Computed values

1. Cd2MgCl6 (C2/m): rVV10 lowest optical phonon at the zone centre (negative if imaginary) 37.92 cm⁻¹
2. Ag5Pt7 (C2/m): MACE-MPA-0 (machine-learned potential) lowest optical phonon at the zone centre (negative if imaginary) 61.52 cm⁻¹
3. GaNiTa (P-6m2): DFT (PBEsol) lowest optical phonon at the zone centre (negative if imaginary) 103.4 cm⁻¹
4. IrBaGeO6 (P312): MACE-MPA-0 (machine-learned potential) (remark: not the ground state) lowest optical phonon at the zone centre (negative if imaginary) 76.38 cm⁻¹
5. Sc4Ru3Si (P4/mmm): SevenNet-l3i5 (machine-learned potential) lowest optical phonon at the zone centre (negative if imaginary) 53.55 cm⁻¹
6. CuNi2Mn (I4/mmm): DFT (PBEsol) lowest optical phonon at the zone centre (negative if imaginary) 201.5 cm⁻¹
7. NbHf4N4 (I4/m): MACE-MPA-0 (machine-learned potential) lowest optical phonon at the zone centre (negative if imaginary) 99.37 cm⁻¹
8. Zn4Pt5Sc (P4/mmm): PET-OMat-S (machine-learned potential) lowest optical phonon at the zone centre (negative if imaginary) 42.15 cm⁻¹